Simulation summary

[WC] LaGaAsBi (C222₁) (remark: doubtful): N(E) within ~0.2 eV of EF = 0.057 states/eV per atom
[DFT-HSE06] A15 PdV₃ (Pm3̄n), under +3.6% shear between [110] and [001]: N(E) within ~0.2 eV of EF = 1.117 states/eV per atom, E(ε) − E(0) = 4.192 meV per atom, shear component of the stress tensor = 2.761 GPa
[DFT-HSE06] Co₂Y₂Mg₃ (Cmmm), under +2.4% shear between [100] and [010]: N(E) within ~0.2 eV of EF = 0.340 states/eV per atom, E(ε) − E(0) = 1.414 meV per atom, shear component of the stress tensor = 0.816 GPa
[LAK] RhCu5 (Amm2): N(E) within ~0.2 eV of EF = 0.567 states/eV per atom